Simulation summary

r²SCAN predicts that Na2HgCl2Br2 (space group C2) (remark: doubtful) has a directionally averaged hole effective mass (harmonic mean) of 1.097 m_0.
GGA-PBEsol predicts that SrCu2O2 (space group I4_1/amd) (+2% [001] uniaxial strain) has a V/N of 14.4 Å³ per atom.
r²SCAN predicts that Sc2BaSnO6 (space group R3) has a m_e* of 0.56 m_0.
GGA-PBEsol predicts that Li4CaP2 (space group R-3m) has a lowest zone-center optical phonon frequency (negative if imaginary) of 145.3 cm^-1, a mean electronic dielectric constant ε_∞ of 7.960, a lattice thermal conductivity (κ_xx + κ_yy + κ_zz)/3 at room temperature of 3.534 W/m-K, a κ_L perpendicular to c at room temperature of 3.758 W/m-K, a c-axis lattice thermal conductivity at room temperature of 3.086 W/m-K and an isotopically pure lattice thermal conductivity κ_pure at room temperature, averaged over x, y and z of 3.569 W/m-K.
GGA-PBEsol predicts that CsBaAs (space group P4/nmm) has a bulk modulus K of 15 GPa.
optPBE-vdW gives Mg2SnGeO6 (space group R3) a directionally averaged hole effective mass (harmonic mean) of 1.967 m_0, a polycrystalline shear modulus in the Voigt-Reuss-Hill approximation of 84.39 GPa, a VRH Young's modulus of 213.6 GPa, a highest Γ-point phonon frequency of the simulation cell of 635.7 cm^-1, a VRH Poisson's ratio of 0.265 and a longitudinal wave velocity of the polycrystalline aggregate of 7.172 km s⁻¹.
r²SCAN predicts that MgCd3Hg2S6 (space group P3m1) (-0.8% [11-20] uniaxial strain) has a strain energy of 0.236 meV/atom and a uniaxial tensile stress (negative in compression) of -0.377 GPa.
r²SCAN gives CaPtAuIn (space group R3m) (on the lattice of SrPtAuIn) a bulk resistivity at room temperature of 28.8 μΩ-cm.